First-principles data

With ωB97X-D3(BJ), we obtain for gaseous Si(OCH3)(OSiH3)3 a total dipole moment of 1.13 D.

With ωB97M-V without VV10//ωB97X-D3(BJ), we obtain for gaseous HfCl2(NEtMe) (name: dichloro(ethylmethylamido)hafnium) a permanent dipole moment of 3.47 D.

With ωB97M-V without VV10//ωB97X-D3(BJ), we obtain for gaseous OsBr (name: osmium monobromide) a permanent dipole moment of 2.85 D.

With ωB97X-D3(BJ), we obtain for gaseous RhH2(Me-amd)(CO)2 (Me-amd: N,N'-dimethylacetamidinate) a total dipole moment of 2.48 D.